According to r²SCAN, a thin (110)-oriented layer of Cr4Al (approximately 9 Å thick, {310} in cubic notation) has a work function of 3.91 eV. At the r²SCAN+D3(BJ) level, As at the Se position (site 3 of 3) in a sheet of ordered InSe0.75S0.25 (1 of 12 replaced) shows a net spin moment of the cell of 1 μB and a largest spin moment on one atom of 0.339 μB. At the GGA-PBEsol level, a two-dimensional (2D) nanosheet of ordered PtS0.75Se1.25 (remark: doubtful) shows an electron affinity of 4.33 eV. At the vdW-DF-cx level, a two-dimensional (2D) nanosheet of ThSe2Cl2 [C2/m, monoclinic] (3-layer stack) shows an ionization potential of 5.81 eV. At the GGA-PBEsol level, a neutral Nb monovacancy in BiNbO4 [I41/a, tetragonal] (24-site supercell, all Δμ = 0 relative to the elemental phases) (remark: doubtful) shows a formation energy of 13.39 eV. At the HSE level, MgLa2P2 [P4/mbm, tetragonal] shows a theoretical band gap of 0.00 eV. According to r²SCAN, Ca2MgAu [P4/mmm, tetragonal] has a mean Fermi velocity of 5.283 10⁵ m/s. According to WC, Sc6CoNiIn4 [I4/mmm, tetragonal] has a density of states within about 0.4 eV of the Fermi level of 0.733 states/eV per atom. According to GGA-PBEsol, Sn8Bi2AsP3 [Pm, monoclinic] has a density of 7.172 g/cm³, a mean distance to the nearest neighbour of 2.817 Å, a lattice constant a of 6.992 Å, a lattice constant b of 4.075 Å, a lattice constant c of 12.70 Å and a β of the conventional cell of 100.8 °. At the r²SCAN+SOC level, Ga substituting for Zn (site 2 of 3) in Sr2Au3Zn4Al [C222] (1 in 12) shows a density of states within about 0.4 eV of the Fermi level of 0.417 states/eV per atom. According to SevenNet-l3i5 (machine-learned potential), MgLaNiAl [Cmc21, orthorhombic] has a shear modulus (Hill average) of 17.30 GPa, a Young's modulus (Hill average) of 47.22 GPa, a Poisson's ratio (Hill average) of 0.365, a longitudinal speed of sound in a polycrystal of 4.033 km/s, a transverse speed of sound in a polycrystal of 1.860 km/s and an elastic Debye temperature of 227.3 K. According to r²SCAN, Ru at the vanadium position (site 2 of 3) in BaV3O8 [P21/m, monoclinic] (1 of 12 replaced) has a substitution energy of 6.62 eV. At the r²SCAN+rVV10 level, the (11-20) surface of PdNiF6 [R-3] (9.8 Å film) shows an electron affinity of 7.59 eV. According to HSE, Ga at the Si position in CsCl-type FeSi (1 of 16 replaced) has a substitution energy of 0.53 eV. According to N12, La3Cu4P4O2 [I4/mmm] (remark: doubtful) has a density of states within about 0.4 eV of the Fermi level of 0.266 states/eV per atom. At the PBEsol+DMFT level, Cr at the Mn position in YMn2Si2 [I4/mmm, tetragonal] (1 of 10 replaced) shows a largest lasting moment of a d shell in the paramagnet of 1.874 μB and a largest instantaneous moment of a d shell of 2.561 μB.